DFT results

| crystal | system | functional | remark | quadrupole coupling C_Q of ¹⁷O [MHz] | field-gradient asymmetry η |
|---|---|---|---|---|---|
| amorphous In-Ga-Zn-O (In:Ga:Zn = 1:1:2) | O atom (neighbours Ga at 1.86 Å (which has 4 O), In at 2.09 Å (5 O), In at 2.19 Å (6 O); 2.49 Å from the defect) at interstitial H (charge -1; as H on metal; nearest metals Zn at 1.6 Å, In at 1.9 Å, Ga at 2.5 Å, Ga at 3.0 Å and Ga at 3.4 Å) | HSE06 on r2SCAN geometries | such values missed their lab check; a learned potential made the glass; usually not the lowest form at this charge; includes a lasting rearrangement of the glass | 5.21 | 0.37 |